Relaxed structures from a DFT study of Au on Ga's site at the As core of the Frank partial of vacancy type in GaAs (F-43m)

They can include metastable forms and reference structures, such as a clean host or a free molecule. Learned potentials proposed many of the starting structures, and made any amorphous part.

The defect in the dipole's cell (As308AuGa307, charge -2), relaxed in r2SCAN:
616
Lattice="21.3215 -21.2769 -1.8854 20.0624 21.2769 1.9412 0 0 16.0337" pbc="T T T"
Ga 23.994 -14.355 0.045
As 24.02 -11.887 0.042
Ga 26.365 -11.081 0
As 26.329 -8.606 0.027
Ga 28.561 -7.592 0.002
As 33.077 -7.406 0.04
Ga 7.858 -6.658 0.043
As 28.511 -5.182 0.028
Ga 24.021 -4.552 0.04
As 7.896 -4.199 0.032
Ga 30.553 -3.857 0.041
Ga 10.262 -3.64 -0.04
Ga 3.339 -2.987 0.033
As 24.099 -2.114 0.038
Ga 29.534 -1.681 0.042
Ga 26.359 -1.219 0.023
As 3.474 -0.51 0.047
As 37.708 -0.342 0.049
As 19.104 -18.337 0.091
Ga 21.494 -17.58 0.092
As 21.616 -15.118 0.068
Ga 16.96 -14.099 0.077
As 17.019 -11.635 0.07
Ga 19.37 -10.952 0.063
Ga 12.435 -10.41 0.078
As 19.396 -8.501 0.061
As 12.451 -7.958 0.089
Ga 21.724 -7.763 0.05
Ga 14.821 -7.398 0.059
Ga 35.276 -6.234 0.056
As 21.717 -5.314 0.052
As 14.847 -4.967 0.062
Ga 17.192 -4.332 0.066
As 35.28 -3.708 0.054
Ga 37.637 -2.838 0.057
As 17.24 -1.911 0.086
Ga 19.554 -1.171 0.065
Ga 12.64 -0.709 0.109
As 12.719 1.593 0.927
Ga 9.581 7.494 1.838
As 14.047 7.681 1.911
As 9.577 10.05 1.901
Ga 11.691 11.376 1.91
Ga 27.511 -14.321 2.019
As 27.523 -11.805 2.036
Ga 22.856 -11.058 2.048
Ga 29.726 -10.579 2.004
As 29.767 -8.113 2.041
Ga 25.183 -7.786 2.033
Ga 31.897 -6.75 2.045
As 25.162 -5.326 2.041
Ga 27.412 -4.371 2.03
As 31.887 -4.236 2.047
As 4.48 -3.873 2.037
As 27.716 -1.937 2.035
Ga 22.99 -1.253 2.046
As 34.066 -0.286 2.042
Ga 4.781 0.288 2.03
Ga 31.874 1.006 2.03
As 22.982 1.177 2.042
Ga 25.287 1.958 2.031
As 4.932 2.785 2.024
Ga 7.354 3.53 2.031
As 32.155 3.488 2.021
Ga 34.541 4.041 2.024
As 25.287 4.364 2.02
As 18.483 4.535 2.021
Ga 27.635 4.927 2.019
Ga 20.781 5.303 2.015
As 7.435 6.105 1.954
As 34.661 6.525 2.013
As 27.722 7.358 2.005
As 20.83 7.741 1.994
Ga 30.102 7.861 2.008
Ga 23.145 8.472 1.997
Ga 16.29 8.593 1.968
As 30.128 10.314 1.999
As 23.18 10.913 1.983
As 16.311 11.042 1.956
Ga 25.52 11.589 1.989
Ga 18.608 11.864 1.971
As 25.555 14.032 1.978
As 18.634 14.323 1.958
Ga 20.968 15.093 1.968
As 21.032 17.552 1.959
As 22.663 -18.412 2.108
Ga 17.94 -17.484 2.094
As 25.147 -15.16 2.067
As 18.081 -15.006 2.079
Ga 20.451 -14.279 2.074
As 20.508 -11.815 2.066
As 13.558 -11.337 2.071
Ga 15.914 -10.72 2.074
As 22.865 -8.596 2.052
As 15.934 -8.27 2.075
As 8.959 -7.583 2.054
Ga 18.284 -7.626 2.067
Ga 11.308 -6.976 2.063
As 18.299 -5.188 2.07
As 11.319 -4.498 2.064
Ga 20.615 -4.458 2.058
Ga 13.731 -4.144 2.078
Ga 6.863 -3.225 2.054
Ga 34.053 -2.914 2.051
As 20.683 -2.019 2.059
As 13.707 -1.754 2.089
Ga 16.075 -1.071 2.072
As 7.108 -0.743 2.066
Ga 38.948 0.46 2.052
As 16.261 1.324 2.089
Ga 18.524 2.106 2.059
Ga 13.793 5.276 2.114
As 11.348 4.881 2.344
As 12.741 1.534 3.407
As 10.883 6.913 3.773
Ga 12.905 8.323 3.921
As 12.901 10.756 3.929
As 15.151 14.269 3.948
As 19.96 20.874 3.949
Ga 26.318 -11.061 4.041
As 26.307 -8.592 4.049
As 12.456 -7.945 4.044
Ga 28.527 -7.561 4.04
As 33.075 -7.437 4.049
As 28.495 -5.161 4.047
Ga 24.021 -4.557 4.049
Ga 30.549 -3.853 4.047
Ga 3.34 -2.975 4.032
Ga 29.528 -1.677 4.025
Ga 26.353 -1.221 4.042
As 3.477 -0.494 4.009
Ga 1.149 0.393 3.999
As 30.534 0.515 4.038
Ga 35.358 0.53 4.038
As 26.387 1.16 4.045
Ga 21.855 2.019 4.048
Ga 15.047 2.151 4.016
As 8.575 2.6 4.034
As 35.617 3.06 4.032
Ga 3.732 3.638 3.998
As 28.727 4.122 4.043
As 15.108 4.545 4.032
As 21.889 4.453 4.025
Ga 31.117 4.484 4.037
Ga 24.198 5.192 4.037
Ga 17.378 5.36 4.029
As 31.214 6.939 4.017
Ga 33.581 7.482 4.02
As 24.263 7.62 4.002
As 17.419 7.792 3.985
Ga 26.604 8.269 3.988
Ga 19.716 8.583 3.999
As 26.641 10.7 3.987
As 19.746 11.031 3.981
Ga 29.016 11.239 4
Ga 15.136 11.79 3.959
Ga 22.068 11.784 3.987
As 22.11 14.238 3.975
Ga 24.46 14.94 3.985
Ga 17.464 15.135 3.959
As 17.499 17.605 3.95
Ga 19.864 18.397 3.958
As 19.101 -18.338 4.104
Ga 21.489 -17.583 4.11
As 21.599 -15.12 4.086
Ga 23.965 -14.351 4.074
Ga 16.963 -14.104 4.084
As 23.992 -11.884 4.065
As 17.021 -11.64 4.076
Ga 19.374 -10.954 4.073
Ga 12.443 -10.397 4.06
As 19.397 -8.502 4.071
Ga 21.726 -7.766 4.06
Ga 14.823 -7.383 4.088
Ga 7.861 -6.658 4.064
Ga 35.275 -6.25 4.062
As 21.717 -5.317 4.061
As 14.844 -4.949 4.101
Ga 17.191 -4.323 4.075
As 7.902 -4.195 4.071
As 35.278 -3.719 4.052
Ga 37.633 -2.843 4.064
As 24.095 -2.118 4.053
As 17.239 -1.902 4.061
Ga 19.554 -1.165 4.053
Ga 12.697 -0.778 4.122
As 37.705 -0.345 4.054
Ga 8.239 0.113 4.137
As 19.557 1.267 4.09
Ga 11.052 3.277 4.144
Ga 10.267 -3.652 4.17
As 10.346 -1.233 4.803
Ga 28.606 1.831 4.799
Ga 9.563 7.383 5.812
As 9.597 9.928 5.846
As 7.371 6.14 5.91
Ga 11.692 11.338 5.931
As 27.519 -11.815 6.046
Ga 29.74 -10.648 5.98
As 29.781 -8.163 6.019
Ga 31.895 -6.758 6.047
Ga 27.4 -4.346 6.045
As 31.888 -4.239 6.047
As 4.467 -3.862 6.04
As 27.731 -1.919 6.04
As 34.125 -0.317 6.049
Ga 4.662 0.33 6.025
Ga 31.932 0.886 6.039
Ga 25.213 1.918 6.04
As 4.948 2.81 5.994
As 32.151 3.424 6.029
Ga 7.383 3.585 5.996
Ga 34.525 4.032 6.033
As 25.323 4.347 6.026
Ga 27.656 5.062 6.024
Ga 20.785 5.293 6.034
As 34.661 6.517 6.027
As 13.995 7.543 5.953
As 27.708 7.457 6.012
As 20.846 7.734 5.999
Ga 30.106 7.88 6.015
Ga 16.245 8.524 5.992
Ga 23.158 8.477 6.005
As 30.138 10.33 6.007
As 23.188 10.916 5.992
As 16.285 10.99 5.969
Ga 25.532 11.573 5.999
Ga 18.588 11.844 5.98
As 25.563 14.023 5.992
As 18.625 14.308 5.967
Ga 20.963 15.089 5.974
As 21.032 17.551 5.964
As 22.689 -18.409 6.113
Ga 17.933 -17.48 6.102
As 25.154 -15.159 6.081
As 18.08 -15.003 6.093
Ga 20.449 -14.276 6.094
Ga 27.517 -14.327 6.055
As 20.504 -11.813 6.082
As 13.549 -11.316 6.078
Ga 22.849 -11.054 6.077
Ga 15.914 -10.734 6.081
As 22.861 -8.592 6.069
As 15.938 -8.29 6.08
Ga 25.177 -7.782 6.062
As 8.98 -7.59 6.063
Ga 18.282 -7.628 6.076
Ga 11.363 -7.098 6.076
As 25.158 -5.322 6.056
As 18.294 -5.19 6.078
As 11.41 -4.671 6.08
Ga 20.61 -4.463 6.067
Ga 13.743 -4.009 6.097
Ga 6.833 -3.176 6.061
Ga 34.068 -2.933 6.057
As 20.653 -2.025 6.068
As 13.85 -1.563 6.13
Ga 22.966 -1.262 6.056
Ga 16.197 -1.021 6.082
As 6.92 -0.65 6.075
Ga 38.953 0.458 6.06
As 22.936 1.167 6.051
As 16.05 1.382 6.122
Ga 18.38 2.12 6.075
As 18.482 4.546 6.051
Ga 13.883 5.086 6.058
As 12.094 3.432 6.346
As 10.377 -1.194 7.333
Ga 28.607 1.835 7.272
As 10.692 6.912 7.863
Ga 12.83 8.229 7.947
As 12.876 10.693 7.944
Ga 28.544 -7.578 8.03
As 28.502 -5.17 8.031
As 7.915 -4.186 8.043
Ga 30.548 -3.853 8.045
Ga 10.277 -3.62 7.98
Ga 3.349 -2.965 8.044
Ga 29.53 -1.676 8.044
Ga 26.356 -1.215 8.041
Ga 8.324 0.21 7.952
Ga 1.156 0.396 8.032
As 30.533 0.518 8.038
As 26.39 1.166 8.035
As 8.586 2.811 8.025
As 35.615 3.06 8.038
Ga 3.774 3.641 8.002
As 28.726 4.13 8.011
As 21.898 4.452 8.04
Ga 31.118 4.486 8.017
Ga 24.204 5.191 8.016
As 31.215 6.941 8.018
Ga 33.578 7.497 8.024
As 24.263 7.62 8.014
As 17.442 7.789 7.993
Ga 26.605 8.267 8.034
Ga 19.734 8.585 7.997
As 26.642 10.697 8.013
As 19.751 11.033 7.984
Ga 29.015 11.235 8.012
Ga 15.11 11.77 7.963
Ga 22.072 11.789 7.992
As 22.111 14.242 7.981
As 15.142 14.259 7.956
Ga 24.46 14.948 7.987
Ga 17.459 15.132 7.966
As 17.499 17.605 7.958
Ga 19.869 18.401 7.966
As 19.982 20.878 7.958
As 19.102 -18.334 8.104
Ga 21.491 -17.577 8.106
As 21.618 -15.116 8.099
Ga 23.996 -14.349 8.105
Ga 16.962 -14.099 8.097
As 24.011 -11.884 8.08
As 17.02 -11.635 8.09
Ga 26.352 -11.079 8.085
Ga 19.371 -10.951 8.086
Ga 12.438 -10.407 8.094
As 26.321 -8.605 8.062
As 19.396 -8.499 8.082
As 12.454 -7.953 8.105
Ga 21.724 -7.761 8.076
Ga 14.822 -7.39 8.075
As 33.075 -7.424 8.053
Ga 7.867 -6.652 8.057
Ga 35.273 -6.244 8.073
As 21.716 -5.312 8.072
As 14.848 -4.957 8.076
Ga 24.019 -4.552 8.062
Ga 17.192 -4.32 8.084
As 35.278 -3.715 8.068
Ga 37.632 -2.841 8.073
As 24.097 -2.113 8.057
As 17.233 -1.898 8.107
Ga 19.55 -1.167 8.085
Ga 12.697 -0.589 8.1
As 3.489 -0.482 8.052
As 37.703 -0.344 8.065
Ga 35.358 0.532 8.059
As 19.556 1.264 8.052
Ga 21.854 2.018 8.055
Ga 10.728 4.405 8.104
As 15.108 4.539 8.101
Ga 17.379 5.359 8.073
Ga 14.945 2.137 8.222
As 12.592 1.742 8.86
Ga 9.469 7.584 9.841
As 9.539 10.051 9.917
Ga 11.693 11.353 9.947
As 29.785 -8.089 10.031
Ga 27.415 -4.37 10.048
As 31.888 -4.214 10.048
As 4.499 -3.855 10.043
Ga 6.886 -3.186 10.042
As 27.721 -1.937 10.048
As 7.161 -0.682 10.021
Ga 4.804 0.3 10.032
Ga 31.874 1.009 10.047
As 4.962 2.798 10.022
As 32.154 3.489 10.038
Ga 7.382 3.566 10.029
Ga 34.541 4.041 10.041
As 25.285 4.365 10.04
Ga 27.634 4.927 10.037
Ga 20.799 5.304 10.048
As 7.385 6.147 9.953
As 34.662 6.525 10.03
As 27.723 7.358 10.022
As 14.069 7.684 9.967
As 20.84 7.743 10.013
Ga 30.104 7.859 10.024
Ga 23.153 8.477 10.015
Ga 16.316 8.597 9.985
As 30.132 10.313 10.016
As 23.188 10.919 10
As 16.309 11.041 9.972
Ga 25.528 11.595 10.005
Ga 18.61 11.869 9.983
As 25.565 14.04 9.993
As 18.637 14.326 9.974
Ga 20.974 15.101 9.983
As 21.04 17.561 9.974
As 22.666 -18.413 10.109
Ga 17.942 -17.483 10.111
As 25.196 -15.167 10.11
As 18.082 -15.006 10.1
Ga 20.452 -14.279 10.101
Ga 27.594 -14.348 10.112
As 20.508 -11.814 10.09
As 27.572 -11.825 10.083
As 13.558 -11.337 10.087
Ga 22.856 -11.057 10.085
Ga 15.913 -10.717 10.091
Ga 29.787 -10.568 10.11
As 22.867 -8.595 10.077
As 15.933 -8.267 10.09
Ga 25.186 -7.784 10.069
As 8.963 -7.584 10.066
Ga 18.282 -7.622 10.086
Ga 11.311 -6.97 10.079
Ga 31.893 -6.723 10.052
As 25.164 -5.325 10.063
As 18.297 -5.183 10.088
As 11.323 -4.489 10.083
Ga 20.613 -4.455 10.078
Ga 13.731 -4.114 10.082
Ga 34.053 -2.899 10.061
As 20.68 -2.016 10.079
As 13.693 -1.72 10.09
Ga 22.989 -1.25 10.066
Ga 16.066 -1.061 10.101
As 34.068 -0.277 10.056
Ga 38.947 0.465 10.063
As 22.981 1.179 10.061
As 16.24 1.333 10.108
Ga 25.287 1.959 10.05
Ga 18.509 2.104 10.077
As 18.506 4.534 10.071
Ga 13.975 5.282 10.115
As 11.568 4.761 10.465
As 12.746 1.483 11.408
As 10.846 6.848 11.687
Ga 3.338 -2.985 12.035
Ga 29.535 -1.681 12.033
As 3.47 -0.51 11.993
Ga 1.148 0.392 12.003
Ga 15.024 2.146 12.041
As 8.55 2.549 12.041
As 35.619 3.063 12.049
Ga 3.737 3.632 12.006
As 31.214 6.939 12.035
Ga 33.581 7.482 12.037
As 24.264 7.621 12.021
As 17.423 7.793 12.009
Ga 12.859 8.322 11.955
Ga 26.605 8.27 12.005
Ga 19.72 8.585 12.015
As 26.643 10.701 12.003
As 12.884 10.767 11.97
As 19.747 11.035 11.994
Ga 29.019 11.238 12.015
Ga 15.121 11.789 11.97
Ga 22.07 11.79 12
As 22.118 14.246 11.989
As 15.15 14.272 11.964
Ga 24.471 14.953 11.997
Ga 17.463 15.137 11.974
As 17.498 17.608 11.965
Ga 19.864 18.399 11.971
As 19.957 20.875 11.958
As 19.108 -18.336 12.119
Ga 21.5 -17.585 12.123
As 21.617 -15.122 12.105
Ga 23.992 -14.36 12.103
Ga 16.959 -14.104 12.101
As 24.014 -11.89 12.087
As 17.018 -11.639 12.093
Ga 26.354 -11.083 12.075
Ga 19.37 -10.953 12.092
Ga 12.442 -10.397 12.075
As 26.33 -8.605 12.068
As 19.396 -8.501 12.087
As 12.454 -7.946 12.059
Ga 21.725 -7.763 12.079
Ga 28.555 -7.568 12.051
Ga 14.819 -7.377 12.1
As 33.095 -7.358 12.054
Ga 7.857 -6.664 12.069
Ga 35.287 -6.209 12.076
As 21.719 -5.314 12.078
As 28.503 -5.166 12.058
As 14.839 -4.941 12.108
Ga 24.024 -4.553 12.068
Ga 17.187 -4.323 12.093
As 7.896 -4.203 12.064
Ga 30.555 -3.857 12.06
As 35.286 -3.691 12.064
Ga 37.64 -2.828 12.08
As 24.101 -2.115 12.07
As 17.231 -1.901 12.085
Ga 19.548 -1.165 12.074
Ga 26.363 -1.223 12.063
As 37.711 -0.334 12.069
Ga 8.227 0.07 12.148
As 30.535 0.514 12.056
Ga 35.361 0.534 12.054
As 26.391 1.158 12.063
As 19.551 1.266 12.105
Ga 21.851 2.019 12.066
As 28.729 4.122 12.06
As 15.093 4.54 12.122
As 21.893 4.453 12.059
Ga 31.118 4.484 12.055
Ga 24.202 5.193 12.062
Ga 17.374 5.357 12.072
Ga 10.261 -3.664 12.194
Ga 12.678 -0.8 12.155
Ga 11.045 3.08 12.179
As 10.329 -1.254 12.844
Ga 28.608 1.832 12.817
As 9.767 9.908 13.85
Ga 29.858 -10.658 13.933
As 27.603 -11.85 14.042
As 29.805 -8.16 14.036
As 6.859 -0.743 14.038
Ga 4.615 0.269 14.032
As 4.881 2.732 13.996
Ga 7.284 3.445 14.014
As 32.152 3.423 14.047
As 25.329 4.345 14.046
Ga 27.66 5.061 14.042
As 7.485 5.921 13.95
Ga 10.042 6.104 13.95
As 34.659 6.517 14.044
As 27.708 7.457 14.03
As 13.991 7.63 13.987
As 20.84 7.733 14.019
Ga 30.106 7.881 14.032
Ga 23.153 8.475 14.022
Ga 16.247 8.563 14.002
As 30.136 10.331 14.024
As 23.182 10.914 14.007
As 16.289 11.022 13.984
Ga 11.647 11.448 13.959
Ga 25.526 11.571 14.013
Ga 18.591 11.854 13.992
As 25.558 14.02 14.006
As 18.627 14.316 13.982
Ga 20.964 15.09 13.988
As 21.031 17.55 13.976
As 22.686 -18.415 14.133
Ga 17.938 -17.482 14.119
As 25.215 -15.175 14.087
As 18.078 -15.004 14.107
Ga 27.631 -14.381 14.057
Ga 20.447 -14.279 14.103
As 20.506 -11.814 14.094
As 13.546 -11.316 14.094
Ga 22.852 -11.056 14.083
Ga 15.91 -10.732 14.096
As 22.868 -8.592 14.081
As 15.934 -8.288 14.093
Ga 25.187 -7.779 14.065
As 8.971 -7.591 14.078
Ga 18.28 -7.63 14.092
Ga 11.357 -7.11 14.092
Ga 31.894 -6.739 14.061
As 25.165 -5.321 14.071
As 18.294 -5.193 14.093
As 11.404 -4.689 14.099
Ga 20.61 -4.463 14.083
Ga 27.415 -4.361 14.064
As 31.889 -4.222 14.069
Ga 13.738 -4.03 14.114
As 4.44 -3.891 14.054
Ga 6.805 -3.237 14.057
Ga 34.071 -2.925 14.074
As 20.656 -2.027 14.083
As 27.74 -1.931 14.064
Ga 22.969 -1.263 14.071
Ga 16.183 -1.035 14.11
As 34.128 -0.313 14.066
Ga 38.96 0.462 14.076
Ga 31.933 0.885 14.057
As 22.937 1.166 14.066
As 16.047 1.371 14.137
Ga 25.215 1.916 14.056
Ga 18.379 2.118 14.091
Ga 34.527 4.032 14.052
As 18.464 4.544 14.092
Ga 13.774 5.204 14.072
Ga 20.772 5.293 14.062
As 13.835 -1.588 14.159
As 11.522 4.192 14.25
Ga 28.607 1.834 15.29
As 10.306 -1.217 15.374
As 10.504 7.703 15.687
As 12.924 10.813 15.942
Ga 8.131 0.075 15.985
Ga 3.772 3.624 16.02
As 28.729 4.128 16.029
Ga 31.12 4.485 16.035
Ga 24.205 5.191 16.031
As 31.214 6.941 16.035
Ga 33.576 7.497 16.041
As 24.26 7.619 16.03
As 17.417 7.788 16.006
Ga 12.806 8.37 15.96
Ga 19.714 8.575 16.014
As 26.636 10.696 16.029
As 19.737 11.024 16
Ga 29.009 11.236 16.027
Ga 15.137 11.829 15.987
Ga 22.059 11.776 16.009
As 22.096 14.228 15.997
As 15.161 14.304 15.971
Ga 24.443 14.927 16.003
Ga 17.473 15.153 15.985
As 17.508 17.621 15.973
Ga 19.877 18.406 15.982
As 19.989 20.881 15.97
Ga 1.153 0.391 16.051
As 30.533 0.515 16.055
Ga 35.36 0.529 16.079
As 26.391 1.162 16.051
As 19.559 1.26 16.065
Ga 21.856 2.015 16.07
As 8.317 2.526 16.051
As 35.618 3.058 16.056
As 21.9 4.449 16.055
As 14.975 4.561 16.112
Ga 17.284 5.355 16.08
Ga 26.601 8.266 16.05
Ga 15.007 2.167 16.238
Au 10.738 2.825 16.232
